Calculated properties

Compound	Space group	System	Method	Surface energy [J/m2]
NiPd4	P-3m1	(01-11) surface	r²SCAN	1.61
orthorhombic WFe5P3 (011) surface	Amm2, no. 38	-	r²SCAN	1.66
tetragonal SrHoCuFeO5 (102) surface	P4mm, no. 99	-	r2SCAN+U	1.10
orthorhombic CuMn2Cr2VS8 (001) surface	Imm2, no. 44	-	r²SCAN	0.49